Computed values

At the HSE06+D3 level, C20H20S2 (P-1) (at 1 GPa) shows a calculated VBM–CBM gap of 3.43 eV.
According to TPSS, Pb4SSeTe2 (C2) (remark: doubtful: the cells may differ in a second way, such as a distortion that only some of them made, so their differences needn't come from the stated change) has a calculated VBM–CBM gap of 0.58 eV.
According to HSE06, Nb5Si3 (I4/mcm) has a calculated VBM–CBM gap of 0.00 eV. Measurements on it find a band gap of 0 eV (metallic, no gap).
According to HSE06, SrVO2H (P4/mmm) has a calculated VBM–CBM gap of 2.23 eV.
At the HSE06 level, Sc3Hf2N4 (R-3m) (uniaxial strain ε = -0.5% along [0001]) shows a calculated VBM–CBM gap of 0.00 eV.
According to PBEsol+DMFT, Sr3MnN3 (P6_3/m) (+1% (0001) biaxial strain) has a calculated VBM–CBM gap of 0.00 eV.
According to WC, ordered Mg0.5Cd0.5Te (Amm2) has a calculated VBM–CBM gap of 1.26 eV.
At the optPBE-vdW level, WRu2Al8 (C2/m) shows a calculated VBM–CBM gap of 0.00 eV.
At the r2SCAN level, V4W5 (C2/m) shows a calculated VBM–CBM gap of 0.00 eV.
At the HSE06 level, Co2AlSn2 (P-3m1) (-1% (10-10) biaxial strain) shows a calculated VBM–CBM gap of 0.00 eV.
According to r2SCAN, an atomically thin sheet of TiCl3 (+2% uniaxial strain along the shortest lattice vector) has a calculated VBM–CBM gap of 0.15 eV.
At the rVV10 level, Ge2H4O2SSe (Pc) (at 4 GPa) shows a calculated VBM–CBM gap of 1.87 eV.
According to HSE06, Y2Al3 (Cmcm) (with the lattice vectors of Y2Ga3) has a calculated VBM–CBM gap of 0.00 eV.
At the PBEsol level, V4MnMo3 (Im-3m) shows a calculated VBM–CBM gap of 0.00 eV.
At the PBE0@PBE level, cinnabar-type HgSe shows a calculated VBM–CBM gap of 1.97 eV. Measurements on HgSe (F-43m) find a band gap of 0.0 eV (zero-gap material).
At the r2SCAN level, CsYS2 (P63/mmc) shows a calculated VBM–CBM gap of 2.62 eV.
According to HSE06, Ga4SnSb2Te (Fmm2) (+1.6% (001) biaxial strain) has a calculated VBM–CBM gap of 0.17 eV.
At the HSE06 level, Al5AsSe4 (Immm) shows a calculated VBM–CBM gap of 0.00 eV.
According to HSE06, V4Mo (R-3m) has a calculated VBM–CBM gap of 0.00 eV.
According to PBEsol, CaCoS2O8 (C2/m) (spins 120° spiral) (remark: doubtful) has a calculated VBM–CBM gap of 0.36 eV.
According to HSE06, ScCo2Sn (Pm-3m) has a calculated VBM–CBM gap of 0.00 eV.
At the OFR2 level, CrVZrN3 (P3m1) (+0.75% (0001) biaxial strain) (remark: doubtful) shows a calculated VBM–CBM gap of 0.00 eV.
According to HSE06, V2MoSe6 (P-1) has a calculated VBM–CBM gap of 0.00 eV.
At the HSE06 level, Hf6MoCu (Pmmm) shows a calculated VBM–CBM gap of 0.00 eV.